α-cristobalite SiO$_2$(101) slab with 4.9 Si-bound CH$_3$ per nm² of surface, surface C atom (bonded to 3 H, and to Xe of the adsorbate; 2.0 Å above the adsorbate-free surface's top heavy atom) beside reacted XeF2 (split into CH3FXe (with CH3 from the slab, with no bond to the surface) and F (on Si)), θ = 0.61 nm⁻² by PBEsol ΔSCF on r²SCAN+rVV10 geometries (remark: its lab check passed, but had no case like this; other products may be lower) -> core-level C 1s binding energy (from the vacuum level of the adsorbate-free surface, calibrated to one measured line) 290.42 eV